SnHgAg2S3Se (Cm), uniaxially strained by -1% along [010] / DFT-r2SCAN / longest Sn bond length in the first coordination shell 2.553 Å / average transverse strain 0.342 %
ordered Ge0.5Si1.5C3 (Cm) / DFT-PBEsol / D(E) averaged from about 0.2 eV below to about 0.2 eV above EF 0.167 states/eV per atom / Voigt–Reuss–Hill shear modulus 160.0 GPa / modulus of elasticity (Hill average) 382.9 GPa / Poisson's ratio (Voigt–Reuss–Hill average) 0.197 / longitudinal acoustic velocity (polycrystalline average) 10.39 km s⁻¹ / transverse acoustic velocity vT in polycrystalline form 6.386 km s⁻¹
SnSi5C6 (Pmm2) / EV93 / direction-averaged hole mass mh (harmonic mean) 0.630 m_e
ZnPdBaSi (R3m) / DFT-r2SCAN / average volume per atom 23.5 Å³/atom
IrNaF6 (R-3), uniaxially strained by +3% along [1-100] / optB88-vdW / D(E) averaged from about 0.2 eV below to about 0.2 eV above EF 0.917 states/eV per atom / spin polarization near the Fermi level -100 % / maximum spin magnetic moment on a single atom 1.242 μB
In5NP3As (Imm2) / DFT-HSE06 (remark: doubtful: it includes the strain energy of another functional's geometry) / formation enthalpy -0.16 eV/atom
Al2InP2As (I-4m2) / DFT-r2SCAN (remark: doubtful) / electron band mass 0.34 m_e
In2NAs (P-4m2), -2.4% biaxial strain in the (001) plane / SCAN / D(E) averaged from about 0.2 eV below to about 0.2 eV above EF 0.206 states/eV per atom / ⟨vF⟩ 3.185 10⁵ m/s
FeCr3Mo2 (R-3m), uniaxially strained by +3% along [11-20] / DFT-HSE06 (remark: without LO-TO splitting) / ω_max(Γ) 355 cm-1
GaAl2Ni2V (I4/mmm) / DFT-r2SCAN / D(E) averaged from about 0.4 eV below to about 0.4 eV above EF 0.491 states/eV per atom / highest Γ-point phonon frequency of the simulation cell 390.8 cm-1 / energy of mixing ΔE_mix (reference states: VNi2Al3 and VNi2Ga3, both in space group P4/mmm) -19.93 meV per atom
Mo3Ti (P4/nmm) / N12 (remark: doubtful) / D(E) averaged from about 0.2 eV below to about 0.2 eV above EF 0.666 states/eV per atom
Sr2KO6I (R-3), -1.5% (11-20) biaxial strain / DFT (LDA) (remark: doubtful: the cells may differ in a second way, such as a distortion that only some of them made, so their differences needn't come from the stated change) / average volume per atom 14.6 Å³/atom
ordered MgZn0.5Cd0.5PtO4 (Imm2), uniaxially strained by -1% along [010] / DFT-HSE06 / theoretical band gap 2.69 eV
dihafnium sulfide (P6_3/mmc) / mBEEF / average volume per atom 18.9 Å³/atom
V2Ti2CN3 (Imm2) / OFR2 / D(E) averaged from about 0.2 eV below to about 0.2 eV above EF 0.591 states/eV per atom
zinc blende Si0.5Ge0.5, uniaxially strained by +1.5% along [110] / DFT-HSE06 / mass density 3.875 g cm⁻³ / average nearest-neighbor distance ⟨dNN⟩ 2.405 Å / shortest Ge–neighbor distance in the first coordination shell 2.405 Å / longest Ge bond length in the first coordination shell 2.418 Å / average transverse strain -0.285 %
ordered CdBr1.5Cl1.5 (C2), at 0.5 GPa / DFT-r2SCAN / softest optical mode frequency at q = 0 (negative if unstable) 34.71 cm-1 / mean clamped-ion dielectric constant 3.465 / mean long-wavelength refractive index 1.861
MoVSi2C4 (P3m1) / PET-OMat-S (machine-learned potential) / formation enthalpy 0.07 eV/atom
ordered ZnS0.4Se0.2Te0.4 (R3m) / optB86b-vdW (remark: doubtful: it includes the strain energy of another functional's geometry) / formation enthalpy -0.60 eV/atom
SnCuBa (P6_3/mmc) / DFT-r2SCAN (remark: without LO-TO splitting) / ω_max(Γ) 175 cm-1
Mg2CaP2 (P-3m1) / DFT-r2SCAN / unit-cell parameter a 4.228 Å / length of lattice vector c 6.952 Å / mass density 2.324 g cm⁻³ / average nearest-neighbor distance ⟨dNN⟩ 2.651 Å / shortest Ca–neighbor distance in the first coordination shell 3.014 Å / longest Ca bond length in the first coordination shell 3.014 Å
ordered Sr0.5Ca0.5InSn4 (C2/m) / optB88-vdW / theoretical band gap 0.00 eV
Cu2LuMg (Fm-3m) / DFT-r2SCAN / formation enthalpy -0.19 eV/atom
AlIrFeHf (F-43m), lattice fixed to that of HfFeIrIn / DFT-r2SCAN (remark: doubtful: the run may have ended in a false, metastable or unconverged electronic or spin state) / magnetic moment per atom 0.38 Bohr magnetons per atom